Computed values

With r2SCAN meta-GGA, we obtain for La5Pt4Au (space group Immm) a product of resistivity and electron mean free path along the least favourable axis of 19.1 ×10⁻¹⁶ Ω m².
With r2SCAN meta-GGA, we obtain for Na2ThUN4 (space group P2/m) an average volume of sodium atoms by Bader partitioning of 9.3 Å^3, an average volume of thorium atoms by Bader partitioning of 19.7 Å^3, an average volume of uranium atoms by Bader partitioning of 16.1 Å^3 and an average volume of nitrogen atoms by Bader partitioning of 17.9 Å^3.
Calculations on Ti5NbSn3 (space group P63/mcm) with r2SCAN meta-GGA yield a 3d-projected local density of states at the Fermi level per eV per titanium atom of 0.82, a 4d-projected local density of states at the Fermi level per eV per niobium atom of 0.99, a 5s-projected local density of states at the Fermi level per eV per tin atom of 0.011 and a 5p-projected local density of states at the Fermi level per eV per tin atom of 0.089.
Calculations on Rb2NaAgBr4 (space group Imma) with r2SCAN+rVV10 shifted to the HSE06 gap yield a long-wavelength refractive index of 1.75, an electronic dielectric constant of 3.06, a refractive index at a wavelength of 589 nm of 1.78, a birefringence in the long-wavelength limit of 0.016, a birefringence Δn at 589 nm of 0.019 and an Abbe no. of 32.
With r2SCAN+rVV10, we obtain for BaSrPd2As2 (space group P-3m1) a real relative permittivity (n² − k²) at 633 nm of 1.2 and an imaginary part of the relative permittivity at 633 nm of 6.3.
Calculations on Gd2CoSn4 (space group Amm2) with r2SCAN meta-GGA yield a DOS(E_F) (with SOC) of 0.46 per eV per atom.
Calculations on Cu3MnO6 (space group Cmmm) with r2SCAN+U yield a magnetization M of 0.0 μB per atom.
With r2SCAN meta-GGA, we obtain for Pt2InSe3 (space group P-3m1) a C11 of 125 GPa, a C12 of 46.0 GPa, a C13 of 32.0 GPa, a C33 of 49.7 GPa, a C44 of 26.7 GPa and a C14 of 14.9 GPa.
Calculations on InTa3O9 (space group P21/m) with r2SCAN shifted to the HSE06 gap yield a refractive index at 589 nm at 19° to the c axis of 2.19, a refractive index n at 21° from [100] (λ = 589 nm) of 2.24 and an index of refraction along b at a wavelength of 589 nm of 2.25.
Calculations on Np2BrF6 (space group C2/m) with r2SCAN+U yield an average volume of neptunium atoms by Bader partitioning of 16.9 Å^3, an average volume of bromine atoms by Bader partitioning of 32.0 Å^3 and an average volume of fluorine atoms by Bader partitioning of 13.2 Å^3.
With r2SCAN meta-GGA, we obtain for ScPd4CuGa2 (space group P4/mmm) a λ_dip (reflectance) of 690 nm and a reflectance at the dip of 43 %.
With r2SCAN meta-GGA, we obtain for Sc3Rh4Sb (space group R-3m) a bare plasma frequency ω_pl of 3.01 eV, a root-mean-square Fermi velocity of 2.96 ×10⁵ m/s, a λ × ρ_0 of 19.0 ×10⁻¹⁶ Ω m², a minimum plasma energy ħω_p of 2.98 eV, a largest intraband plasma frequency of 3.07 eV and a ρ × λ (best axis) of 17.1 ×10⁻¹⁶ Ω m².
Calculations on Na2MnGeF6 (space group R3) with r2SCAN+U yield a hole eff. mass (ab plane) of 1.5 mₑ and a m_h* (∥ c) of 1.5 mₑ.
Calculations on Ba2CaGa (space group P4/mmm) with r2SCAN meta-GGA yield a bulk modulus K of 16 GPa.
Calculations on SrAs2O4 (space group C2) with r2SCAN+rVV10 (remark: elastically unstable) yield a D_calc of 4.08 g/cm^3.
Calculations on HgCrSbCl6 (space group P312) with r2SCAN+U+rVV10 shifted to the HSE06 gap yield a calculated blueshift of the absorption onset from the bandgap of 0.08 eV, an optical absorption edge at 10 μm⁻¹ (direct transitions only) of 2.24 eV, a direct contribution to the absorption coefficient at 589 nm of 0.00 per μm and a theoretical maximum power conversion efficiency of a 0.5 μm thick solar cell from direct absorption of 11.6 %.
With r2SCAN meta-GGA, we obtain for GdHO (space group F-43m) an average volume per atom of 13 Å^3/atom.
With r2SCAN+rVV10, we obtain for C5H14Cl2N2O3Pt (space group P-1) an average volume of nitrogen atoms by Bader partitioning of 8.9 Å^3, an average volume of hydrogen atoms by Bader partitioning of 4.9 Å^3, an average volume of platinum atoms by Bader partitioning of 21.0 Å^3, an average volume of carbon atoms by Bader partitioning of 8.5 Å^3, an average volume of oxygen atoms by Bader partitioning of 16.6 Å^3 and an average volume of chlorine atoms by Bader partitioning of 29.1 Å^3.
Calculations on Na2AmS3 (space group C2/m) with r2SCAN meta-GGA yield a DOS(E_F) (with SOC) of 0.30 per eV per atom.
With r2SCAN meta-GGA, we obtain for Ca5TiSn4(BO3)10 (space group P-1) an energy spacing of the two uppermost valence bands of 0.00 eV.
With r2SCAN+rVV10 shifted to the HSE06 gap, we obtain for CsK2AlAs2 (space group Ibam) a n (E ∥ a, λ = 589 nm) of 3.09, an index of refraction along b at a wavelength of 589 nm of 2.96 and a refractive index at 589 nm for light polarized along c of 2.97.
With r2SCAN meta-GGA, we obtain for WCoP2 (space group P6_3/mmc) a λ_dip (reflectance) of 520 nm and a reflectance at the dip of 43 %.
Calculations on V2MoGe6 (space group C222) with r2SCAN meta-GGA yield a number of 3d electrons per vanadium atom in filled states of 4.1, a V 3d-band center vs. E_F (occupied states) of -1.73 eV, a number of 4d electrons per molybdenum atom in filled states of 5.5, a Mo 4d-band center vs. E_F (occupied states) of -2.71 eV, a number of 4s electrons per germanium atom in filled states of 1.4 and a Ge 4s-band center vs. E_F (occupied states) of -8.93 eV.
Calculations on MnFe5 (space group Cmmm) with r2SCAN meta-GGA yield a L* (CIELAB colour) of 75, a redness (a*) of 0.00, a b* coordinate in CIELAB colour space of 2 and a chroma (C*_ab) of 2.
Calculations on Ag8Al2Sn (space group C2/m) with r2SCAN meta-GGA yield an imaginary dielectric function ε_2 (interband only) at 3 eV of 8.0 and an imaginary dielectric function ε_2 (interband only) at 5 eV of 3.8.
Calculations on FeTe3O7Br (space group P2_1/c) with r2SCAN+U yield a number of 4p electrons per bromine atom in filled states of 5.6, a VBM-referenced center of mass of the occupied Br 4p partial DOS of -0.95 eV, a number of 2p electrons per oxygen atom in filled states of 5.0 and a VBM-referenced center of mass of the occupied O 2p partial DOS of -3.32 eV.
With r2SCAN meta-GGA, we obtain for Eu3S4 (space group I-43d) an average QTAIM charge of Eu of 1.68 e and an average QTAIM charge of S of -1.26 e.
Calculations on Ba2AcSbO6 (space group C2/m) with r2SCAN meta-GGA yield an average volume of barium atoms by Bader partitioning of 24.2 Å^3, an average volume of actinium atoms by Bader partitioning of 20.5 Å^3, an average volume of antimony atoms by Bader partitioning of 9.0 Å^3 and an average volume of oxygen atoms by Bader partitioning of 15.0 Å^3.
With r2SCAN meta-GGA, we obtain for TiRuRhIr (space group Pmmm) a reflectance at 450 nm of 68 %, a reflectance at 550 nm of 64 %, a reflectance at 633 nm of 61 % and a reflectance at 650 nm of 61 %.
Calculations on Cu3Mn2F12·12H2O (space group P-1) with HSE06 hybrid DFT yield a calculated bandgap energy of 3.7 eV.
With r2SCAN+rVV10, we obtain for C12H14Br2N2PdS (space group P-1) a number of 2p electrons per nitrogen atom in filled states of 3.0, a VBM-referenced center of mass of the occupied N 2p partial DOS of -6.02 eV, a number of 1s electrons per hydrogen atom in filled states of 0.7, a VBM-referenced center of mass of the occupied H 1s partial DOS of -5.96 eV, a number of 4d electrons per palladium atom in filled states of 8.9 and a VBM-referenced center of mass of the occupied Pd 4d partial DOS of -1.79 eV.
Calculations on VPd4Al (space group P4/mmm) with r2SCAN meta-GGA yield a L* (CIELAB colour) of 82, a redness (a*) of 1, a b* coordinate in CIELAB colour space of 4 and a chroma (C*_ab) of 4.